Computed values

Task: estimate the RPBE result for an O vacancy near the interface of amorphous Al2O3 on bixbyite In2O3(001) (1.9 Å into the amorphous Al2O3 from interface 1, total charge 0, reaction: the O vacancy + H2 → 2 H on its cations) (remark: one path at one site in one model; not checked against measurements).
Answer: final-state energy relative to the isolated neutral site and gas-phase H₂ 0.47 eV

Task: estimate the r²SCAN+rVV10 result for initially unpassivated NiAl(110) with sulfur adsorbed to an areal density of 4.3 atoms/nm² (0.92 nm² cell) (remark: this method missed its lab check on level shifts).
Answer: E_vac − E_F 5.12 eV and work function change upon surface modification 0.25 eV

Task: estimate the HSE06 on r²SCAN geometries result for an O atom (bonded to 3 Ga; 2.68 Å from the defect) at an O vacancy (charge +2; the missing O was bonded to 3 Ga; nearest metals Ga at 2.2 Å, Ga at 2.3 Å, Ga at 2.7 Å, Ga at 3.3 Å and Ga at 3.8 Å) in amorphous form of Ga₂O₃ (remark: such values missed their lab check; a learned potential made the glass).
Answer: nuclear quadrupole coupling constant C_Q of ¹⁷O 5.68 MHz

Task: estimate the optB88-vdW//r²SCAN+rVV10 result for the reaction Mo(C6H6)2 → C12H11Mo* + H* (by C-H scission) on bare Mo(110) (1.12 nm² cell) (remark: not checked against measurements; a structure isn't fully relaxed).
Answer: ΔE, separated reactants → adsorbed products, annealed surface -3.68 eV